Calculated properties

Calculations on the step along [010] on the (100) surface of wolfram [Im-3m, #229] (vicinal model: unreconstructed (901), single-height steps, terrace width = 14.2 Å) with LDA on rescaled PBEsol geometries (remark: the same calculation in r2SCAN+rVV10 missed its lab check; not converged with the slab's thickness or the k-mesh; the unreconstructed terrace may be unstable against steps) yield an energy to form one repeat length of step edge of -46 meV and a step formation energy β per unit length of -14.5 meV/Å.
With LDA on rescaled PBEsol geometries, we obtain for the A step (close-packed, with a square microfacet) on the Ti-ended (111) surface of titanium(III) nitride [Fm-3m, #225] ((112) vicinal model, 6.9 Å terrace width, non-reconstructed one-layer step, energetically preferred edge termination in PBEsol halfway between the chemical potential limits, 3-coordinate N as its lowest-coordinated atom, nitrogen surplus of 1.3 atoms per edge repeat referenced to crystal and terraces) (remark: the same calculation in r2SCAN+rVV10 missed its lab check; the unreconstructed terrace may be unstable against steps) a step formation energy per period at chemical potentials midway between the elemental limits of -697 meV, a step energy per unit length at chemical potentials midway between the pure-element limits of -235.8 meV/Å, a step formation energy per period in the Ti-rich limit (μ_Ti of pure Ti) of 2207 meV and a step formation energy per period in the N-rich limit (μ_N of pure N) of -3601 meV.
With RPBE on rescaled PBEsol geometries, we obtain for the B step (close-packed, with a triangular microfacet) on the (111) surface of platinum [Fm-3m, #225] (vicinal model: unreconstructed (331), single-height steps, terrace width = 5.6 Å) (remark: the same calculation in r2SCAN+rVV10 missed its lab check) an energy to form one repeat length of step edge of 291 meV and a step formation energy β per unit length of 103.2 meV/Å.
Calculations on the step along [1-11] on the (110) surface of tungsten silicide (unreconstructed single-height step, C11b lattice, vicinal (4 3 -1) slab with 13.7 Å terraces, edge termination ranked third in PBEsol energy at midway μ, least coordinated atom W (5 neighbours), off-stoichiometric, missing 1 Si atom per period) with RPBE on rescaled PBEsol geometries (remark: the same calculation in r2SCAN+rVV10 missed its lab check) yield a step formation energy per period at chemical potentials midway between the elemental limits of 1629 meV, a step energy per unit length at chemical potentials midway between the pure-element limits of 356.9 meV/Å, a step formation energy per period in the W-rich limit (μ_W of pure W) of 1398 meV and a step formation energy per period in the Si-rich limit (μ_Si of pure Si) of 1860 meV.
With LDA on rescaled PBEsol geometries, we obtain for the open step along [1-100] on the (0001) surface of titanium [P6_3/mmc, #194] (non-reconstructed (11-29) vicinal with single-height steps separating terraces of width 6.5 Å, per-step average over the alternating pair) (remark: the same calculation in r2SCAN+rVV10 missed its lab check) an energy to form one repeat length of step edge of 543 meV and a step formation energy β per unit length of 109.4 meV/Å.